amorphous HfO2 with 6.7 OH per nm², Cl atom (in Cl4Ta; bonded to Ta; accepting an H bond from O) of the adsorbed product of the step O-H* + TaCl5 → O-TaCl4* + HCl, coverage 0.84 per nm²
functional: HSE06 ΔSCF on r²SCAN+rVV10 geometries
remark: its lab check passed, but had no case like this; one small patch, and a learned potential made the glass; the product may have lower forms
EB(Cl 2p3/2) (adsorbate-free surface E_vac = 0, calibrated to one experimental line): 202.77 eV

α-cristobalite SiO2(101) with 4.9 single silanols per nm², reaction O-H* + SiI4 → O-SiI3* + HI (first ligand exchange), 1.63 nm² cell
functional: RPBE//r²SCAN+rVV10
remark: not checked against measurements
adsorption energy E_ads of the reactant (negative = exothermic): 0.32 eV
final-state energy with the by-product desorbed, referenced to the isolated reactants: 0.01 eV
net energy change from isolated reactants to isolated products at the most favorable site examined: 0.08 eV
relative energy of the adsorbed product state before desorption (separated reactants = 0): 0.05 eV
ΔE_des (gaseous product): -0.04 eV

Si3N4 layer on the (111) surface of silicon, N atom (bonded to 1 H at 1.02 Å and 2 Si at 1.67 to 1.83 Å; 2.8 Å from the defect's centre; 1.1 Å into the amorphous Si3N4 from the interface) at an N vacancy (charge +1; 2.2 Å into the amorphous Si3N4 from the interface) in a stack
functional: r²SCAN ΔSCF on HSE06 geometries
remark: atoms' shifts narrowly missed their lab check; one small model of the interface
N 1s core-level shift with respect to the mean binding energy in the interior of a-Si3N4 without the defect: 1.57 eV

a-InGaZnO (In:Ga:Zn = 2:1:3), O atom (bonded to 2 In and 2 Zn; 3.29 Å from the defect) at an O vacancy (charge +2; the missing O was bonded to 2 In and 2 Zn; nearest metals In at 2.4 Å, In at 2.4 Å, Zn at 2.6 Å, Zn at 3.4 Å and Zn at 3.5 Å)
functional: HSE06 on r²SCAN geometries
remark: such values missed their lab check; a learned potential made the glass
C_Q(¹⁷O): 4.06 MHz

β-silicon nitride, titanium substitutional on silicon neighboring a carbon substitutional on silicon, ground-state configuration in each charge state
functional: r2SCAN
remark: its two charges lie on unlike sites or axes; not checked against measurements
ε(+/0) − Ev: 0.32 eV
rate of change with pressure of ET − EV for the (+1/0) level: -40 meV/GPa
pressure derivative of the (+1/0) level depth below the conduction-band minimum: 54 meV/GPa

interstitial hydrogen in amorphous indium tin zinc oxide (In:Sn:Zn = 4:1:1), defect charge -1, H bridging two In at 1.86 and 2.03 Å, H to nearest O 2.56 Å
functional: r2SCAN
remark: a learned potential made the glass; this method's wavenumbers just missed their lab check
wavenumber of the stiffest harmonic H mode: 1380 cm^-1
QB(H): -0.45 e

rock-salt TaC (Fm-3m), B on C's site next to a vacancy of C, in the lowest form on its migration path
functional: RPBE
remark: a rival form or path lies close; not checked against measurements
relaxation volume: 0.4 Å³

amorphous Ga-Zn oxide (Ga:Zn = 2:1), O atom (bonded to 2 Ga and 1 Zn; 3.26 Å from the defect) at an O vacancy with one H 3.0 Å away (charge -1; as H on metal; the missing O was bonded to 2 Ga and 2 Zn; the metals nearest to the vacant site are Ga at 1.1 Å, Ga at 1.7 Å, Zn at 2.5 Å, Ga at 3.2 Å and Zn at 3.4 Å)
functional: LAK on r²SCAN geometries
remark: such values missed their lab check; a learned potential made the glass; metals trap two of the electrons; includes a lasting rearrangement of the glass
C_Q(¹⁷O): 5.76 MHz

dissociation of adsorbed CH3CH2I into adsorbed CH2CH2I and H on F-precovered Ru(0001) (11.8 F atoms per nm²), cell cross-section 1.02 nm^2
functional: harmonic transition-state theory on RPBE//rev-vdW-DF2
remark: the barrier may be far too high, as the path may not begin at the reactant's lowest pose
log₁₀ of the forward rate constant kf (s⁻¹) at 200 °C: -15.6
log₁₀ of the forward rate constant kf (s⁻¹) at 300 °C: -10.9
log₁₀ of the forward rate constant kf (s⁻¹) at 400 °C: -7.5
300 °C reverse rate constant per site at unit coverages, log10(k/s⁻¹): 11.6
log10 γ (reaction probability per gas-phase collision with the surface, no blocking by the layer, 300 °C): -26.0

adsorbed Si3H8 on the Si-terminated tetragonal-phase MoSi2(112) slab with a preadsorbed (CH3)3CN coverage of 2.4 nm⁻², cell cross-section 1.65 nm^2
functional: rev-vdW-DF2
longest intra-adsorbate Si-H bond length: 1.50 Å
adsorbate Si–Si bond length: 2.35 Å

Mo(110)/amorphous Al2O3/Mo(110) with an excess of 6.2 O atoms nm⁻², added B atom (bonded to 1 O at 1.37 Å and 4 Mo at 2.17 to 2.58 Å; 1.2 Å outside the electrode's outer plane) at interstitial B (1.2 Å outside the electrode's outer plane) in a stack
functional: PBEsol ΔSCF on r²SCAN geometries
remark: atoms' shifts narrowly missed their lab check; one small model of the interface; the stack has a lower, rebuilt form; includes a wider rearrangement of the stack; atoms move off their sites; the oxide's binding energies are probably too high
Fermi-level-referenced B 1s binding energy (calibrated with one measured line): 189.09 eV

InP (indium phosphide), phosphorus vacancy neighboring a silicon substitutional on indium, charge +1, spin 1/2, about Cs symmetry, nucleus: P with 4 In at 2.55 to 2.57 Å, 6.28 Å from the atom with the most spin, mean of 2 alike
functional: DD-PBE0 on HSE06 geometries
atomic spin population (Voronoi partitioning): 0.019 electrons

4H-silicon carbide (P6_3mc), fluorine interstitial neighboring a magnesium substitutional on silicon, 4H polytype, charge -1, C1 but nearly Cs symmetry, local vibrational mode: the 3rd highest of 6 found about its light atoms, mostly of atoms other than the defect's F and Mg
functional: r2SCAN
remark: the structure changed as it relaxed; further local modes may be missing; may lie within the host's longitudinal optical band
vibrational frequency in the harmonic approximation: 979 cm^-1

the gas-phase silylation MoO2Br2 + Si2Cl6 → MoO2(SiCl3)Br + SiBrCl3
functional: PW6B95-D3(BJ)//ωB97X-D3(BJ)
remark: not checked against measurements
298 K activation enthalpy for the singlet channel measured from the separated-reactant asymptote: 201.6 kJ mol⁻¹

ZrB2 (zirconium diboride) (P6/mmm), rhodium substitutional on boron, chemical-potential range limited by precipitation of the pure elements or by vacancies forming spontaneously, without other compounds as competing phases
functional: PBEsol on r²SCAN geometries
remark: not checked against measurements; may not be converged with the cell's size
solution energy of Rh under Zr-rich conditions, relative to bulk Rh: 2.69 eV
solution energy of Rh under B-rich conditions, relative to bulk Rh: 4.31 eV

the gas-phase dissociative electron attachment e⁻ + ScH(NMe2)2 → Sc(NMe2)2⁻ + H
functional: ωB97M-V//ωB97X-D3(BJ)
remark: not checked against measurements
0 K thermochemical threshold energy: 2.66 eV

a single Bi adatom at a close-packed step of Ni(100)
functional: RPBE
distance to the nearest Ni atom at the step's foot: 2.69 Å
Bader atomic charge at the step foot: 0.26 e
absolute value of the Hirshfeld magnetic moment at the step's foot: 0.03 μB

a-GaZnO (Ga:Zn = 1:2), H atom (neighbours Ga at 1.68 Å (which has 3 O), Zn at 1.73 Å (3 O); nearest O at 2.62 and 2.77 Å) at an O vacancy with one H 4.0 Å away (charge -1; as H on metal; the missing O was bonded to 1 Ga and 2 Zn; the metals nearest to the vacant site are Zn at 1.4 Å, Zn at 1.7 Å, Ga at 2.1 Å, Ga at 3.1 Å and Zn at 3.2 Å)
functional: r2SCAN
remark: such values missed their lab check, which had only other elements; a learned potential made the glass; metals trap two of the electrons, and in HSE06 such forms are almost never as stable as charge +1
C_Q(²H): 0.073 MHz
quadrupolar asymmetry: 0.24

product complex of the gas-phase protolysis Pt(MeCp)(CH3)3 + HBr → Pt(CH3)3Br + MeCpH, singlet; MeCpH: 1-methylcyclopentadiene
functional: PW6B95-D3(BJ)//ωB97X-D3(BJ)
remark: not checked against measurements
enthalpy relative to the separated reactants at 298 K: -43.8 kJ mol⁻¹

polar orthorhombic (Pca21) Hf0.75Zr0.25O2 with Si on 3.12% of the cation sites, unstressed, a single quasi-random Hf23Zr8SiO64 supercell, uniform P reversal in which polar and spacer layers trade places
functional: HSE06 on r²SCAN+rVV10 geometries
remark: not checked against measurements; may be too low, as this method's own top may lie elsewhere; another path to the same state is lower
switching barrier Eb: 26.6 meV per formula unit

HfN (hafnium nitride) (Fm-3m), He bound to the N vacancy, helium with 3 Hf and 3 N in its coordination shell
functional: r²SCAN+rVV10 on rescaled r²SCAN geometries
remark: not checked against measurements
vacancy trapping energy of interstitial helium neglecting zero-point energy (positive when trapping is favorable): 0.74 eV
Eb(He–vacancy) for interstitial He (positive = bound, incl. r²SCAN ZPE): 0.78 eV

orthorhombic (Pca2_1) HfO2(001) ferroelectric capacitor with N-terminated TaN(111) electrodes at zero bias, tFE = 8 cation layers, B1-TaN strained to the FE lattice, abrupt monodomain model, P vs. cubic fluorite
functional: LDA on r²SCAN+rVV10 geometries
remark: not checked against measurements; an electrode reconstructed
normal component of the electric field within the film (negative if directed against the polarisation): 10.9 MV/cm

reaction Ir(cod)(Cp)* → Ir(cod)* + (Cp)* on Ir(111) precovered with 7.4 O per nm², 1.61 nm² cell, cod: 1,5-cyclooctadiene
functional: harmonic transition-state theory on r²SCAN+rVV10//rev-vdW-DF2
remark: the same calculation in rev-vdW-DF2 missed its lab check on clean surfaces' barriers; DFT didn't follow the whole path; may be too fast, as any rise to the separated fragments isn't counted
log₁₀ of the forward rate constant kf (s⁻¹) at 200 °C: -6.4
log₁₀ of the forward rate constant kf (s⁻¹) at 300 °C: -2.9
log₁₀ of the forward rate constant kf (s⁻¹) at 400 °C: -0.4

A-type lanthanum oxide, yttrium substitutional on lanthanum neighboring an yttrium substitutional on lanthanum, charge +1, spin 1/2, about Cs symmetry, nucleus: O with 2 Y at 2.28 Å, 1 O at 2.36 Å and 2 La at 2.50 to 2.74 Å, 2.36 Å from the atom with the most spin
functional: r²SCAN on HSE06 geometries
¹⁷O quadrupolar coupling constant CQ: -6.58 MHz
atomic spin population (Voronoi partitioning): 0.380 electrons

wurtzite AlN with Si on 8.33% of the cation sites and C on 8.33% of the anion sites, stress-free, one quasi-random Al44Si4C4N44 cell, lowest unconstrained path found for polarization reversal in 48 formula units
functional: HSE06 on r²SCAN+rVV10 geometries
remark: not checked against measurements
switching barrier Eb: 95.5 meV per formula unit

AlN(10-10) (clean surface), Cl atom (in Cl3Si; bonded to Si, and to Al of the surface; Cl-Si 2.24 Å, Cl-surface Al 2.34 Å) of the adsorbed product of the step Si2Cl6 → SiCl3* + SiCl3* (SiCl3 = trichlorosilyl), coverage 1.08 × 10¹⁴ cm⁻²
functional: HSE06 ΔSCF on r²SCAN+rVV10 geometries
remark: its lab check passed, but had no case like this; the product may have lower forms
EB(Cl 2p3/2) (adsorbate-free surface E_vac = 0, calibrated to one experimental line): 204.73 eV

rutile GeO2 (P42/mnm), Hg on Ge's site, charge -1, spin 1/2, about D2h symmetry, nucleus: Ge with 6 O at 1.86 to 1.91 Å, 5.77 Å from the atom with the most spin, mean of 2 alike
functional: r²SCAN on HSE06 geometries
atomic spin population (Voronoi partitioning): 0.000 electrons

amorphous In-Ga oxide (In:Ga = 3:1), Ga atom (bonded to 4 O; 3.56 Å from the defect) at interstitial H (charge -1; as H on metal; nearest metals Ga at 1.6 Å, In at 2.4 Å, In at 3.1 Å, In at 3.3 Å and Ga at 3.6 Å)
functional: r2SCAN
remark: not checked against measurements; a learned potential made the glass; usually not the lowest form at this charge; includes a lasting rearrangement of the glass; without the cell's charged background, about 0.2 eV higher per unit of positive charge; with the core hole its sign may differ
initial-state gallium 1s core-electron binding energy minus its mean value in the film without defects: 0.00 eV
initial-state ΔBE(Ga 1s) vs. the same atom without the defect: 0.04 eV

P diffusing inward at the Si-terminated C49-TiSi2(021) surface, axes a < c < b, 1.2 P atoms/nm², from its most stable site on the surface to that up to 2.37 Å deep
functional: rev-vdW-DF2 + harmonic transition-state theory
remark: not checked against measurements; the real surface would probably be partly covered by its own adatoms; the saddle leads to a state with a displaced host atom
log₁₀(k/s⁻¹) at 200 °C: -26.3
log₁₀(k/s⁻¹) at 300 °C: -19.6
log₁₀(k/s⁻¹) at 400 °C: -14.9

NiSi (nickel monosilicide) (Pnma), MnP structure with b < a < c, strained uniaxially along the (010) normal, no lateral cell relaxation
functional: r2SCAN
volume strain εV in tension at ε = 1.2%: 1.2 %
volume strain εV in tension at ε = 3%: 3.0 %
volume strain εV in tension at ε = 6%: 6.0 %
volume strain εV in tension at ε = 9%: 9.0 %
volume strain εV in tension at ε = 12%: 12.0 %

heavily Pb-doped In2O3 (Ia-3) with 1.56% substitution on the In sublattice (4.8×10²⁰ cm⁻³), neutral dopants in a periodic cell, adjacent to 6 O, pure-host r2SCAN lattice, point group 2 at the site
functional: r2SCAN
remark: not checked against measurements; another form is close in energy, and other methods may prefer it
Δ(EF − E_CBM) on switching on spin-orbit coupling for the pristine host in the rigid-band approximation (RBA) at the same n-type carrier density: -0.001 eV

a-InGaZnO (In:Ga:Zn = 3:2:1), O atom (of a hydroxyl; neighbours Ga at 2.04 Å (which has 5 O), In at 2.22 Å (6 O), In at 2.41 Å (6 O); H at 0.972 Å; 0.97 Å from the defect) at interstitial H (charge +1; as a hydroxyl; nearest metals Ga at 2.5 Å, In at 2.6 Å, In at 2.8 Å, In at 3.1 Å and In at 3.3 Å), broadening = 1 eV, energy calibrated to expt. ZnO peak
functional: LAK with a full core hole on r²SCAN geometries
remark: such values missed their lab check; a learned potential made the glass
O K-edge absorption threshold (taken at a cross-section of 0.25 Mb): 533.49 eV
centroid energy of the O K-edge absorption spectrum between 528 and 548 eV: 539.23 eV
energy of the 1st of 3 peaks in the oxygen K-edge X-ray absorption spectrum: 535.2 eV
O K-edge absorption peak energy (2nd of 3 peaks): 539.6 eV
photon energy at the 3rd of 3 O K-edge absorption maxima: 541.7 eV